First-principles data

compound, case, theory, remark, result
reduced-density amorphous InGaZnO4 (ρ = 5.53 g cm⁻³), "O atom (bonded to 2 In, 1 Ga and 1 Zn at 1.91 to 2.30 Å), defect-free, quenched sample 5", LAK on r²SCAN geometries, such values missed their lab check; a learned potential made the glass, quadrupole coupling C_Q of ¹⁷O 2.47 MHz
amorphous InGaZnO_x (In/Ga/Zn molar ratio 10/1/1), "O atom (bonded to 3 In; 3.06 Å from the defect) at an O vacancy holding one H (charge -1; as H on metal; the missing O was bonded to 4 In; nearest metals In at 2.2 Å, In at 2.2 Å, In at 2.2 Å, In at 2.3 Å and In at 3.6 Å)", r2SCAN, "such values missed their lab check; a learned potential made the glass; it may ionize in a larger cell; metals trap two of the electrons, and in HSE06 such forms are almost never as stable as charge +1", quadrupole coupling C_Q of ¹⁷O 4.65 MHz; field-gradient asymmetry η 0.19
amorphous InGaZnO_x (In/Ga/Zn molar ratio 2/3/1), "O atom (bonded to 2 Ga and 1 Zn; 3.09 Å from the defect) at an O vacancy (charge 0; the missing O was bonded to 1 In and 2 Ga; nearest metals Ga at 1.4 Å, Ga at 1.7 Å, In at 2.3 Å, Ga at 3.5 Å and Zn at 3.6 Å)", r2SCAN, such values missed their lab check; a learned potential made the glass, quadrupole coupling C_Q of ¹⁷O 6.46 MHz; field-gradient asymmetry η 0.24
amorphous In-Ga-Zn oxide (In:Ga:Zn = 1:3:6), "O atom (bonded to 1 Ga and 3 Zn; 3.34 Å from the defect) at interstitial H (charge -1; as a hydroxyl; nearest metals Zn at 2.4 Å, Zn at 2.4 Å, Zn at 2.6 Å, Zn at 2.7 Å and In at 2.7 Å)", LAK on r²SCAN geometries, "such values missed their lab check; a learned potential made the glass; it may ionize in a larger cell; metals trap two of the electrons, and in HSE06 such forms are almost never as stable as charge +1", quadrupole coupling C_Q of ¹⁷O -1.65 MHz
amorphous InGaZnO_x (In/Ga/Zn molar ratio 2/1/1), "O atom (bonded to 3 In and 1 Zn; 3.08 Å from the defect) at an O vacancy (charge 0; the missing O was bonded to 3 In and 1 Zn; nearest metals Zn at 1.7 Å, In at 1.8 Å, In at 2.2 Å, In at 2.6 Å and Zn at 3.5 Å)", LAK on r²SCAN geometries, such values missed their lab check; a learned potential made the glass, quadrupole coupling C_Q of ¹⁷O 1.55 MHz
amorphous In-Ga-Zn oxide (In:Ga:Zn = 5:1:6), "O atom (neighbours Zn at 1.98 Å (which has 4 O), In at 2.07 Å (4 O), Zn at 2.09 Å (4 O), Zn at 2.13 Å (4 O); 2.54 Å from the defect) at an O vacancy (charge +2; the missing O was bonded to 2 In and 2 Zn; nearest metals In at 2.5 Å, Zn at 2.6 Å, Zn at 2.6 Å, Zn at 2.6 Å and In at 2.7 Å)", HSE06 on r²SCAN geometries, such values missed their lab check; a learned potential made the glass, quadrupole coupling C_Q of ¹⁷O -3.76 MHz; field-gradient asymmetry η 0.48
amorphous InGaZnO_x (In/Ga/Zn molar ratio 3/1/1), "O atom (bonded to 2 In and 1 Ga; to 4 In without the defect; 3.06 Å from the defect) at interstitial H (charge +1; as a hydroxyl; nearest metals In at 2.5 Å, In at 2.8 Å, In at 2.9 Å, In at 3.1 Å and In at 3.1 Å)", LAK on r²SCAN geometries, such values missed their lab check; a learned potential made the glass, quadrupole coupling C_Q of ¹⁷O -3.47 MHz
In-Zn-O in the amorphous phase (In:Zn at. ratio 1:1), "O atom (bonded to 1 In and 3 Zn; 3.09 Å from the defect) at an O vacancy holding one H (charge +1; as H on metal; the missing O was bonded to 4 In; nearest metals In at 2.1 Å, In at 2.2 Å, In at 2.8 Å, Zn at 3.2 Å and In at 3.2 Å)", LAK on r²SCAN geometries, such values missed their lab check; a learned potential made the glass; includes a lasting rearrangement of the glass, quadrupole coupling C_Q of ¹⁷O 3.52 MHz
amorphous In-Ga-Zn oxide (In:Ga:Zn = 5:1:3), "O atom (bonded to 4 In; 3.83 Å from the defect) at interstitial H (charge -1; as a hydroxyl; nearest metals Zn at 2.3 Å, Zn at 2.6 Å, Zn at 2.6 Å, In at 2.7 Å and Ga at 3.0 Å)", r2SCAN, "such values missed their lab check; a learned potential made the glass; it may ionize in a larger cell; metals trap two of the electrons, and in HSE06 such forms are almost never as stable as charge +1", quadrupole coupling C_Q of ¹⁷O 2.04 MHz; field-gradient asymmetry η 0.35
amorphous InGaZnO_x (In/Ga/Zn molar ratio 1/1/4), "O atom (bonded to 1 In, 1 Ga and 1 Zn at 1.81 to 2.15 Å), defect-free, quenched sample 3", r²SCAN with semicore states, such values missed their lab check; a learned potential made the glass, quadrupole coupling C_Q of ¹⁷O 4.76 MHz
amorphous In-Ga-Zn oxide (In:Ga:Zn = 3:1:2), "O atom (of a hydroxyl; neighbours Zn at 2.09 Å (which has 4 O), In at 2.20 Å (5 O), In at 2.33 Å (6 O); H at 0.984 Å; 0.98 Å from the defect) at interstitial H (charge -1; as a hydroxyl; nearest metals Zn at 2.3 Å, Zn at 2.5 Å, In at 2.8 Å, In at 2.8 Å and Zn at 2.9 Å)", r2SCAN, "such values missed their lab check; a learned potential made the glass; it may ionize in a larger cell; metals trap two of the electrons, and in HSE06 such forms are almost never as stable as charge +1", quadrupole coupling C_Q of ¹⁷O -4.96 MHz; field-gradient asymmetry η 0.22
In-Zn-O in the amorphous phase (In:Zn at. ratio 1:2), "O atom (bonded to 2 In and 2 Zn; 2.80 Å from the defect) at an O vacancy (charge +2; the missing O was bonded to 4 In; nearest metals In at 2.4 Å, In at 2.4 Å, In at 2.5 Å, In at 2.7 Å and Zn at 3.0 Å)", r2SCAN, such values missed their lab check; a learned potential made the glass; the structure isn't a minimum in HSE06, quadrupole coupling C_Q of ¹⁷O 2.85 MHz; field-gradient asymmetry η 0.47